DFT results

Ge(001)/NiGe(001) heterointerface with P atoms occupying Ge sites, 1.03·10¹⁴ at./cm² / DFT (r2SCAN) (remark: the contact is strongly strained; an idealized interface; this method failed its lab check) / dopant energy on the Ge sublattice deep inside NiGe, relative to the primary interface site: 0.26 eV
As$_2$Te$_3$ (100) grown on SnF$_4$ (001) / r2SCAN+rVV10 / W$_{sep}$: 0.22 J/m2 / shortest nearest-neighbour distance across the interface: 3.06 Å / interface dipole Δ: -2.12 eV
MoP$_2$ (010)/NaF (100) interface / r2SCAN+rVV10 with HSE06 band edges (remark: this method failed a lab check: a barrier's change between two metals on one substrate) / Schottky barrier Φ$_n$: 5.11 eV / Schottky barrier Φ$_p$: 3.73 eV
La$_{0.5}$Y$_{0.5}$Ga$_{0.75}$Lu$_{0.25}$O$_3$/CaZr$_x$Hf$_{1-x}$O$_3$ (x = 0.75), pseudomorphic on Sr$_{0.5}$Ca$_{0.5}$Hf$_{0.5}$Sn$_{0.5}$O$_3$(001) / a dielectric-dependent hybrid + spin-orbit coupling / valence-band edge of La$_{0.5}$Y$_{0.5}$Ga$_{0.75}$Lu$_{0.25}$O$_3$ above that of CaZr$_{0.75}$Hf$_{0.25}$O$_3$: 0.496 eV / theoretical E$_g$(La$_{0.5}$Y$_{0.5}$Ga$_{0.75}$Lu$_{0.25}$O$_3$): 5.853 eV / theoretical E$_g$(CaZr$_{0.75}$Hf$_{0.25}$O$_3$): 6.229 eV
ZnSiAs$_2$ (100)/GaP (100), fit 2 / hybrid DFT (HSE06) (remark: not checked against measurements) / valence-band edge of ZnSiAs$_2$ above that of GaP: 0.35 eV / conduction-band edge of ZnSiAs$_2$ above that of GaP: -0.17 eV
H-terminated diamond (110) contacted by WNi$_4$ / DFT (r2SCAN) / interface energy E$_{int}$: 1.74 J/m2
V impurity in Ta at T = 900 K / DFT (r2SCAN) / segregation free energy at grain boundaries (ΔF$_{seg}$): -0.366 eV / E$_{seg}$,min: -0.472 eV / lattice volume expansion per solute atom: -3.484 Å³
In$_x$Ga$_{1-x}$P (x = 0.9375)/In$_x$Al$_{1-x}$As (x = 0.6875), pseudomorphic on InP(001) / HSE06 + spin-orbit coupling / conduction-band edge of In$_{0.6875}$Al$_{0.3125}$As above that of In$_{0.9375}$Ga$_{0.0625}$P: -0.038 eV / valence-band edge of In$_{0.9375}$Ga$_{0.0625}$P above that of In$_{0.6875}$Al$_{0.3125}$As: -0.324 eV / theoretical E$_g$(In$_{0.9375}$Ga$_{0.0625}$P): 1.365 eV / theoretical E$_g$(In$_{0.6875}$Al$_{0.3125}$As): 1.003 eV